DFT results

[transition-state theory on r2SCAN+rVV10 with PBEsol's prefactor] one adsorbed indium atom at a step with a triangular microfacet (B type) on the (0001) surface of hafnium (remark: this method missed its lab check on barriers; the slab's magnetism may be an artefact): rate constant k(25 °C) per path for hops along the step's lower edge = 260000 s⁻¹, rate constant k(100 °C) per path for hops along the step's lower edge = 6e+06 s⁻¹, rate constant k(250 °C) per path for hops along the step's lower edge = 2.1e+08 s⁻¹, rate constant k(400 °C) per path for hops along the step's lower edge = 1.5e+09 s⁻¹